First-principles data

| Compound | Case | Theory | Remark | A_iso(²⁹Si) [MHz] | b(²⁹Si) (A∥ = a + 2b) [MHz] |
|---|---|---|---|---|---|
| Si | (Zn_{Si} + Zn_{Si}) complex, charge +1, spin 1/2, about C2h symmetry, nucleus: Si with 4 Si at 2.34 to 2.36 Å, 2.34 Å from the atom with the most spin, mean of 4 alike | HSE06 | probably depends on the cell's size; sensitive to the k-mesh; the isotropic part lacks core polarization | 3.47 | -1.94 |